PET-OMat-S (machine-learned potential) gives FeCoS2 [R-3m, No. 166] an arithmetic mean of the Voigt and Reuss shear moduli of 24.30 GPa, a VRH-averaged elastic modulus E of 65.93 GPa, a c11 of 108.9 GPa, a c12 of 37.50 GPa, a c13 of 75.59 GPa and a c33 of 126.2 GPa.
DFT-PBE predicts that InGaSnO5 [P2/m] has a calculated E_g of 1.24 eV.